Calculated properties

Hf5S4Se4Te2 [Cm], Bi substituting for Se (site 3 of 4), 1 in 8 by DFT-LDA (remark: doubtful: it includes the strain energy of another functional's geometry) => ΔE_sub 2.6 eV
Al₈CuPt₂Rh [No. 89], Ag atom occupying a Pt lattice site (next to 8 Al and 2 Cu), on 1 of 4 sublattice sites by SevenNet-0 (machine-learned potential) => ΔE_sub 2.8 eV